With r2SCAN meta-GGA, we obtain for Zr₂TiGeO₈ (I-42m) a magnetic moment per atom of 0.00 Bohr magnetons per atom.
With r2SCAN meta-GGA, we obtain for Li2CeP2 (P-3m1) a magnetic moment per atom of 0.00 Bohr magnetons per atom.
Calculations on the calcium gold phosphide CaAuP (P6₃/mmc) with DFT (PBE) yield a magnetic moment per atom of 0.00 Bohr magnetons per atom.
With r²SCAN+rVV10, we obtain for the sodium copper iron selenide NaCuFe₂Se₄ (Cm) a magnetic moment per atom of 0.00 Bohr magnetons per atom.
With r²SCAN+rVV10, we obtain for barium titanium sulfide (Cmc2₁) a magnetic moment per atom of 0.00 Bohr magnetons per atom.
Calculations on ThSnOSe₂ (P4/nmm) with r²SCAN+rVV10 yield a magnetic moment per atom of 0.00 Bohr magnetons per atom.
Calculations on B2 PtAl (Pm-3m) with DFT (PBE) yield a magnetic moment per atom of 0.00 Bohr magnetons per atom.
With DFT (PBE), we obtain for the strontium copper oxide Sr₂Cu₃O₆ (C2/m) a magnetic moment per atom of 0.00 Bohr magnetons per atom.
With r2SCAN meta-GGA, we obtain for YRh2PtGa2 (Cmmm) a magnetic moment per atom of 0.00 Bohr magnetons per atom.
With r²SCAN+U, we obtain for AlCrO3 (C2/m) a magnetic moment per atom of 0.00 Bohr magnetons per atom.
Calculations on T2-phase Ta₅GeB₂ with DFT (PBE) yield a magnetic moment per atom of 0.00 Bohr magnetons per atom.
Calculations on manganese(II) pyroarsenate (C2) with DFT (PBE) yield a magnetic moment per atom of 0.00 Bohr magnetons per atom.
With r²SCAN+rVV10, we obtain for the calcium thorium telluride Ca₂ThTe₄ (C2/m) a magnetic moment per atom of 0.00 Bohr magnetons per atom.
With DFT (PBE), we obtain for La₅Zn₁₄ intermetallic (Cmmm) a magnetic moment per atom of 0.00 Bohr magnetons per atom.
Calculations on the sodium silver fluoride Na₂Ag₂F₉ (C2/m) with r2SCAN meta-GGA (remark: the magnetic order is undecided) yield a magnetic moment per atom of 0.00 Bohr magnetons per atom.
Calculations on Mg₂Ru₅Sn₃ intermetallic (R-3m) with r2SCAN meta-GGA yield a magnetic moment per atom of 0.00 Bohr magnetons per atom.